DFT results

With HSE06 on r²SCAN geometries, we obtain for an O atom (bonded to 3 Ga; 3.35 Å from the defect) at interstitial H (charge -1; as a hydroxyl; nearest metals Ga at 2.2 Å, Ga at 2.7 Å, Ga at 3.0 Å, Ga at 3.2 Å and Ga at 3.3 Å) in a-Ga$_2$O$_3$ (remark: such values missed their lab check; a learned potential made the glass; metals trap two of the electrons, and in HSE06 such forms are almost never as stable as charge +1; includes a lasting rearrangement of the glass) a quadrupole coupling C_Q of ¹⁷O of 4.94 MHz.

With B3LYP-D4/C-PCM, we obtain for the second intermediate in the aqueous cleavage of the Si-N bond of Si(OSiH3)(NH2)2-NHSiH3 (a cluster model of silicon oxynitride) by OH⁻ (3 further explicit waters, etchant at 1 mol/L, associative path; at this point: adduct) a Si-N distance (bond to the leaving group) of 2.032 Å.

Calculations on the anatase phase of TiO$_2$ ((112)-oriented film under -0.5% biaxial strain, space group C2/c) with r²SCAN+rVV10 (remark: not checked against measurements) yield a strain energy relative to the stress-free cell of 1.3 meV per formula unit and a mean in-plane stress (positive if tensile) of -1.2 GPa.

Calculations on the reaction MoH2Cp2* → MoHCp2* + H* on Mo(110) precovered with 4.6 NH per nm² (periodic surface cell of 1.75 square nanometres) with harmonic transition-state theory on rev-vdW-DF2 (remark: this method missed its lab check on clean surfaces' barriers; may be too fast, as any rise to the separated fragments isn't counted) yield a log10 of the forward rate constant in s⁻¹ (200 °C) of 11.8, a log10 of the forward rate constant in s⁻¹ (300 °C) of 12.1, a log10 of the forward rate constant in s⁻¹ (400 °C) of 12.3 and a log10 of the reaction probability per collision from the gas (300 °C, if the layer doesn't block it) of 0.0.

Calculations on the reaction Ti(cyclo[CCHCHCHCH])* → Ti* + cyclo[CCHCHCHCH]* on Al-terminated γ-TiAl(110) with harmonic transition-state theory on RPBE//rev-vdW-DF2 yield a log10 of the forward rate constant in s⁻¹ (200 °C) of -9.9, a log10 of the forward rate constant in s⁻¹ (300 °C) of -5.9, a log10 of the forward rate constant in s⁻¹ (400 °C) of -3.1 and a log10 of the backward rate constant in s⁻¹ (300 °C, per site at unit coverages) of 12.2.

Calculations on a C-on-O substitution in monoclinic HfO$_2$ [P2$_1$/c] (3-coordinate O site, mean O–Hf bond length 2.08 Å, spin-only moments 1 μB (charge +5) and 0 μB (charge +4)) with DD-r²SCAN (remark: it has rearranged away from the named sites; one charge is never the lowest (negative U)) yield a transition level above valence band (+5/+4) of 1.81 eV and a transition level below conduction band (+5/+4) of 4.77 eV.

With r2SCAN, we obtain for an O atom (neighbours Ga at 1.88 Å (which has 3 O), Ga at 1.88 Å (4 O), Zn at 1.96 Å (4 O); 2.75 Å from the defect) at an O vacancy (charge +1; the missing O was bonded to 3 In and 1 Ga; nearest metals Ga at 1.8 Å, In at 2.4 Å, In at 2.5 Å, In at 2.6 Å and Zn at 3.0 Å) in a-InGaZnO (In:Ga:Zn = 1:3:2) (remark: not checked against measurements; a learned potential made the glass; this form is never the stable one in HSE06) an isotropic ¹⁷O hyperfine coupling of -71.7 MHz, a principal ¹⁷O hyperfine value (smallest in size) of -62.3 MHz, a principal ¹⁷O hyperfine value (middle in size) of -62.7 MHz and a principal ¹⁷O hyperfine value (largest in size) of -90.1 MHz.

With RPBE//r²SCAN+rVV10, we obtain for the reaction GeCl2(g) + H* → GeHCl2* (insertion in a surface bond) at a surface Si atom on (2×1) phase of H-capped Si(001) (computational cell spanning 2.36 nm^2) (remark: not checked against measurements) an activation barrier (from the adsorbed state) of 1.05 eV, a transition-state energy (relative to the separated reactants) of 1.37 eV, a reverse barrier of 1.52 eV and an overall barrier (largest rise from any state to a later one) of 1.37 eV.

Calculations on an O atom (bonded to 3 Ga at 1.85 to 2.00 Å) in Ga-Zn-O in the amorphous phase (Ga:Zn at. ratio 2:1) (quenched, defect-free, sample ID 2) with r2SCAN (remark: such values missed their lab check; a learned potential made the glass) yield a quadrupole coupling C_Q of ¹⁷O of 4.81 MHz and a field-gradient asymmetry η of 0.33.

With ωB97M-V//ωB97X-D3(BJ), we obtain for an intermediate of the gas-phase ligand exchange Ga(C2H5)3 + Al(CH3)3 → Ga(C2H5)2(CH3) + Al(C2H5)(CH3)2 (singlet, with both the old and the new bonds) (remark: not checked against measurements) an enthalpy at 298 K relative to the separated reactants of -61.5 kJ/mol.

Calculations on alpha-Mg (monocrystalline with (10$\bar{1}$1) top facet, current flow in the plane of that facet and normal to [$\bar{1}$2$\bar{1}$0], zero surface specularity) with r²SCAN + a Boltzmann size-effect model yield a thin-film resistivity at 295 K (5 nm thick) of 12.4 μΩ cm, a thin-film resistivity at 295 K (10 nm thick) of 8.50 μΩ cm and a thin-film resistivity at 295 K (20 nm thick) of 6.27 μΩ cm.

Calculations on an unsupported (110) film with a thickness of 1.8 nm, made of Al1 Co1 [Pm$\bar{3}$m] (9-atomic-layer-thick film) with PBEsol (remark: not checked against measurements) yield an excess energy over the bulk crystal (0 K) of 0.188 eV/atom and an excess energy per nominal surface area (0 K) of 2.40 J/m².

With harmonic transition-state theory on r²SCAN+rVV10//rev-vdW-DF2, we obtain for the reaction SiF3N(CH3)2* → N(CH3)2* + SiF3* on Si-terminated hexagonal MoSi2(10-11) (remark: the same calculation in rev-vdW-DF2 missed its lab check on barriers; the saddle is mainly another motion than the bond's breaking) a log10 of the forward rate constant in s⁻¹ (200 °C) of 6.1, a log10 of the forward rate constant in s⁻¹ (300 °C) of 6.9, a log10 of the forward rate constant in s⁻¹ (400 °C) of 7.5, a log10 of the backward rate constant in s⁻¹ (300 °C, per site at unit coverages) of 2.4 and a log10 of the reaction probability per collision from the gas (300 °C) of -5.7.

Calculations on the reaction MoCl5 → MoCl4* + Cl* at a full inhibitor layer of benzotriazole (bound by benzotriazole → C6H4N3* + ½ H2; 5.0 per nm²) on bare TiN(100) (1.78 nm² cell) with r²SCAN+rVV10 (remark: not checked against measurements; from a constrained structure, not a true saddle) yield a transition-state energy (relative to the separated reactants) of 3.30 eV and a shift of the transition-state energy by the inhibitor (inhibited less uninhibited surface, each at its best site) of 8.93 eV.

Calculations on w-Al$_{0.67}$Sc$_{0.33}$N:Ga with Ga at 8.33% of cation sites ((0001) film, biaxial strain ε = 0%, one quasi-random cation arrangement in an Al$_{28}$Sc$_{16}$Ga$_4$N$_{48}$ cell) with r2SCAN (remark: not checked against measurements) yield a static permittivity perpendicular to c (at fixed strain) of 9.62 and a static permittivity along c (at fixed strain) of 13.04.

With r²SCAN+rVV10, we obtain for a free-standing (10-10) film of 12 cation layers cut from α (corundum, R-3c) Al2O3 (indexed on a 4.8 × 4.8 × 13.0 Å cell, with 9 H2O taken up on each face per 62 Å² cell) (remark: not checked against measurements) a mean cation Bader charge in cation layer 1 (counted from the surface, mean of both faces) of 2.52 e, a mean cation Bader charge in cation layer 2 (counted from the surface, mean of both faces) of 2.52 e, a mean cation Bader charge in cation layer 3 (counted from the surface, mean of both faces) of 2.52 e, a mean cation Bader charge in cation layer 4 (counted from the surface, mean of both faces) of 2.52 e, a mean cation Bader charge in cation layer 5 (counted from the surface, mean of both faces) of 2.52 e and a mean cation Bader charge in cation layer 6 (counted from the surface, mean of both faces) of 2.52 e.

Calculations on the first transition state in the aqueous cleavage of the Si-O bond of Si(OSiH3)2(CH3)-OSiH3 (a cluster model of a low-k organosilicate) by HF with H3PO4 (3 further explicit waters, etchant at 1 mol/L, its parts already together, associative path; at this point: Si-F forms and H transfer) with ωB97M-V/SMD//B3LYP-D4 yield a Si-O Wiberg bond order (bond to the leaving group) of 0.60, an intrinsic atomic orbital charge on the central Si of 1.78 e, an intrinsic atomic orbital charge on the leaving O of -0.99 e and a Si-F Wiberg bond order (forming bond) of 0.18.

With HSE06 on r²SCAN geometries, we obtain for an In atom (bonded to 5 O at 2.09 to 2.29 Å) in amorphous InGaZnO4 of low density (4.75 g/cm³) (defect-free, quenched sample 8) (remark: such values missed their lab check, which had only other elements; a learned potential made the glass) a quadrupole coupling C_Q of ¹¹⁵In of 291 MHz.

With RPBE//rev-vdW-DF2, we obtain for the fragmentation of surface-bound Mo(HN(CH$_3$)$_2$)(NH) into Mo(NH) and HN(CH$_3$)$_2$ adsorbates on Mo/N-terminated beta-Mo$_2$N(001) (remark: this method puts whole depositions too far uphill; the program warned about an electronic state) a reaction energy (each species adsorbed separately) of 0.43 eV.

Calculations on anatase TiO2 with 1 Al for Ti and 1 interstitial Li in 8 formula units (lowest arrangement found, stress-free, space group P222, the ideal anatase cell's axes a ≤ b) with PBEsol on r²SCAN+rVV10 geometries (remark: not checked against measurements) yield a mean Born effective charge of Ti along a of 6.35 e, a mean Born effective charge of Ti along b of 6.35 e, a mean Born effective charge of Ti along c of 5.48 e, a mean Born effective charge of Al along a of 3.57 e, a mean Born effective charge of Al along b of 3.57 e and a mean Born effective charge of Al along c of 3.58 e.

With LAK ΔSCF on r²SCAN geometries, we obtain for a hydroxyl's O at interstitial H (charge +1) in Ga-Zn-O in the amorphous phase (Ga:Zn at. ratio 1:5) (remark: a learned potential made the glass; without the cell's charged background, about 0.2 eV higher per unit of positive charge; some sites include a lasting rearrangement of the glass) a core-level O 1s binding-energy shift (relative to its element's mean in the defect-free film, mean over 8 sites) of 1.70 eV, a core-level O 1s binding-energy shift (relative to its element's mean in the defect-free film, lowest of 8 sites) of 1.20 eV and a core-level O 1s binding-energy shift (relative to its element's mean in the defect-free film, highest of 8 sites) of 2.20 eV.

Calculations on interstitial O at the asymmetric 53° (12 -10 -2 3)/(-4 -6 10 13) grain boundary in hcp Ru (site no. 83 of 161 in order of increasing energy from a machine-learning potential, 0.77 solutes per nm²) with r²SCAN + Landauer transport (remark: this method missed its lab check on pure metals' clean boundaries) yield a specific resistance added to the clean boundary's of 0.034 fΩ m², a specific resistance of 0.821 fΩ m², a mean electron reflection probability (incident from the (12 -10 -2 3) grain) of 53.0 %, a mean electron reflection probability (incident from the (-4 -6 10 13) grain) of 60.1 % and a Landauer conductance per area of 0.6889 ×10¹⁵ S/m².

Calculations on a Co-on-Ni substitution in Ni1 Si2 [Fm$\bar{3}$m] with r2SCAN (remark: the real crystal may never be dilute in its defects) yield a relaxation volume (192-site supercell) of -3.6 Å³, a distance from the defect atom to the nearest Si atom of 2.31 Å and a Bader charge of the Co defect atom of -1.01 e.

Calculations on gaseous AlMe2(OAc) (name: (acetato)dimethylaluminium) with B2GP-PLYP-D3(BJ)//ωB97X-D3(BJ) (remark: not checked against measurements; the ion is at best metastable) yield an adiabatic electron affinity of -0.29 eV and an anion vertical detachment energy of 1.19 eV.

With LAK + Boltzmann transport with a constant relaxation time, we obtain for Ca1 In4 Ni1 [Cmcm] (after r2SCAN structural relaxation, unit cell with a < c < b) (remark: the same calculation in r2SCAN missed its lab check on Hall coefficients for a constant mean free path) an ordinary weak-field Hall coefficient at 295 K (negative if electron-like) (field along a) of -0.125 ×10⁻¹⁰ m³/C, an ordinary weak-field Hall coefficient at 295 K (negative if electron-like) (field along b) of 0.684 ×10⁻¹⁰ m³/C, an ordinary weak-field Hall coefficient at 295 K (negative if electron-like) (field along c) of 2.42 ×10⁻¹⁰ m³/C and an ordinary weak-field Hall coefficient at 295 K (negative if electron-like) (averaged over directions) of 0.992 ×10⁻¹⁰ m³/C.

With r²SCAN+rVV10//rev-vdW-DF2, we obtain for the reaction Ir(acac)(CO)2(g) + N2H4(g) → Ir(s) + 1/2 C2H4(g) + 2 HCN(g) + 4 CO(g) + 7/2 H2(g) (acac: acetylacetonate) (remark: this method missed its lab check, putting depositions too far uphill) an electronic reaction energy of 7.71 eV, a reaction free energy with each gas at 1 bar (200 °C) of 1.07 eV, a reaction free energy with each gas at 1 bar (300 °C) of -0.07 eV and a reaction free energy with each gas at 1 bar (400 °C) of -1.21 eV.

With rev-vdW-DF2, we obtain for Pt interstitial within a freestanding 2H-MoS$_2$ monolayer (remark: the same atoms are lower as another defect; not checked against measurements) a binding energy of the free neutral atom to the sheet (positive if bound) of -1.31 eV.

With r2SCAN, we obtain for an Ag-on-Si substitution in zinc-blende SiGe (atomically ordered alloy, global-minimum geometry for each charge state q) (remark: the spin is unsure; not checked against measurements) a transition level above valence band (0/-1) of 0.36 eV, a pressure coefficient of the transition level's height above the valence band (0/-1) of -2 meV/GPa and a pressure coefficient of the transition level's depth below the conduction band (0/-1) of -16 meV/GPa.

Calculations on a Ru-on-Sr substitution in cubic perovskite SrTiO$_3$ with DD-RSH-CAM (remark: a charge may not be stable; a further charge may be stable) yield a lowest stable charge of -2 e.

Calculations on the gas-phase ligand exchange WCl6 + Si2H6 → WHCl5 + SiH3SiH2Cl with r²SCAN-D4//ωB97X-D3(BJ) (remark: not checked against measurements) yield a reaction enthalpy at 298 K of 17.4 kJ/mol.

Calculations on Ge on W's site in free-standing monolayer 2H-WSe2 with r²SCAN+rVV10 (remark: such values missed their lab check) yield a transition level above valence band (-1/-2) of 1.74 eV, a transition level below conduction band (-1/-2) of -0.04 eV and a transition level relative to the vacuum level (-1/-2) of -3.61 eV.

With r²SCAN + Landauer transport, we obtain for the bcc Mo(110) / one sheet of graphene / bcc W(110) junction (listed from the bottom up, matched at 8:11:8 surface cells, strained by up to 2.3%, each crystal's close-packed rows turned from the last one's by 11° then 11°, taking the sheet's zigzag rows) (remark: this method missed its lab check on sharp joins of pure metals; an idealized interface; a layer is distorted or partly rebuilt) a specific resistance of 2.20 fΩ m², a mean electron reflection probability (incident from the lower Mo) of 73.2 %, a mean electron reflection probability (incident from the upper W) of 62.5 % and a Landauer conductance per area of 0.3080 ×10¹⁵ S/m².